DFT results

- Fe2CoNi [P4mm], +4.5% uniaxial strain along [110], other dimensions held: PBEsol magnetic moment per atom 1.9 μB/atom